According to WC, Mn_Cu in MoCuAl₄ [P4/mmm] (1 out of 4) (remark: doubtful: it includes the strain energy of another functional's geometry) has an energy of substitution of 1.39 eV. At the DFT (PBEsol) level, In_Zn in BaPtZn [P6₃/mmc] (1 out of 12) shows an energy of substitution of 0.17 eV. At the DFT (PBEsol) level, P_O (site 1 of 2) in MgY₂HfO₆ [R3] (1 out of 24) shows an energy of substitution of 7.68 eV. According to r²SCAN+rVV10, Br substituting for Te (site 2 of 2) in WMoSe2Te2 [P-3m1] (1 in 16) has an energy of substitution of -0.03 eV. At the DFT (PBEsol) level, Au_V (12-fold site) in V₃B₂ [P4/mbm] (1 out of 18) shows an energy of substitution of 1.97 eV. At the TPSS level, Hf_Ru in RuAl₂ [I4/mmm] (1 out of 9) (remark: doubtful: it includes the strain energy of another functional's geometry) shows an energy of substitution of 3.28 eV. According to r2SCAN meta-GGA, Li_Ag in Au₄Ag [I4/mmm] (1 out of 5) has an energy of substitution of -0.99 eV. At the rev-vdW-DF2 level, Bi_Ge (site 1 of 2) in Pd₂Ge [P31m] (1 out of 9) (remark: doubtful: it includes the strain energy of another functional's geometry) shows an energy of substitution of 2.04 eV. At the PET-OMat-S (machine-learned potential) level, Ti_In in HgInAsSe [R3m] (1 out of 7) shows an energy of substitution of -0.24 eV. According to HSE06 hybrid DFT, Sb_Te (site 1 of 3) in Mo₂V₂S₅Te₃ [P3m1] (1 out of 9) (remark: doubtful: it includes the strain energy of another functional's geometry) has an energy of substitution of 0.90 eV. At the r2SCAN meta-GGA level, Mg_Fe in Cs₄Fe₂O₅ [C2/c] (1 out of 8) (remark: not the ground state) shows an energy of substitution of -1.30 eV. At the SevenNet-0+D3(BJ) (machine-learned potential) level, I_Cl in SrHOCl [P6₃mc] (1 out of 8) shows an energy of substitution of 1.09 eV.